crystal & case & method & remark & log10 of the equilibrium fractional coverage by the intact molecule, ignoring reactions (250 °C) \\
\hline
W (110), bare & tetrakis(ethylmethylamido)hafnium adsorbed on a full inhibitor layer of bis(dimethylamino)dimethylsilane (bound by SiMe2(NMe2)2 → SiC4H12N* + C2H6N*; 1.3 per nm²), 1.48 nm² cell, gas at 10 Pa & transition-state theory on rev-vdW-DF2//r2SCAN+rVV10 & not checked against measurements; with estimated vibrations & -10.5 \\